Calculated properties

According to r²SCAN, Ti6TlB11 (#187) has a surface energy weighted by Wulff facet area fractions of 0.72 J/m^2, a Wulff area fraction of the main facet family of 85 %, a particle flatness (Wulff model) of 11.98 and a Wulff shape elongation of 1.
According to r²SCAN, Co3VN4 (#215) has a volume of 10 Å³ per atom.
At the r²SCAN+rVV10 level, CsCuSiTe2S (C2221) shows a net magnetization of 0.0 Bohr magnetons per atom.
According to r²SCAN, dicopper selenide (#164) has a ΔHf of -0.1 eV/atom. Experiment gives Cu2Se (phase not stated) a formation enthalpy of -59.4 kJ/mol (298 K).
At the r²SCAN level, Cs2Ni(CN)4 (C2/m) shows a ΔHf of -0.2 eV/atom.
According to HSE, perovskite calcium metaplumbate has a net magnetization of 0.0 Bohr magnetons per atom.
At the r²SCAN level, LiPt (R-3m) shows a calculated band gap Eg of 0.0 eV.
At the G0W0 with spin-orbit coupling level, MgGa2SiN4 (#121) shows a calculated band gap Eg of 4.6 eV.